Simulation summary

1. BiGaO3 [P21/c], neutral vacant gallium site, 40-atom simulation cell: AM05 cell spin magnetic moment 1 Bohr magnetons, maximum local spin moment 0.161 Bohr magnetons
2. GeS2 [I-42d], Al substituting for Ge, 10% Al: r2SCAN cell spin magnetic moment 0.948 Bohr magnetons, maximum local spin moment 0.074 Bohr magnetons
3. SnGeS2Se2 [P3m1], phosphorus-on-selenium substitution (next to 3 Ge), 1-in-8 replacement: LC-ωPBE cell spin magnetic moment 1 Bohr magnetons, maximum local spin moment 0.331 Bohr magnetons
4. Ca3NSb [P63/mmc], tin-on-antimony substitution, 1-in-6 replacement: DD-RSH-CAM (remark: doubtful) cell spin magnetic moment 0.250 Bohr magnetons, maximum local spin moment 0.037 Bohr magnetons